First-principles data

Task: estimate the PBEsol result for Na2SrO2 (P-3m1).
Answer: volume 15.1 Å³ per atom

Task: estimate the PBEsol result for cubic intermetallic NpAl3 (Pm-3m, no. 221) (+3% uniaxial strain along [110]) (remark: not the ground state).
Answer: volume 19.0 Å³ per atom

In the lab, LuVO4 (I41/amd) shows a band gap of 3.8 eV (single crystal).
Task: estimate the DD-PBE0 result for zircon-type LuVO4 (I41/amd).
Answer: theoretical smallest direct gap 4.940 eV

Task: estimate the rev-vdW-DF2 result for rhombohedral Pd3Se2 (palladium selenide) (R32, no. 155).
Answer: bulk modulus 95 GPa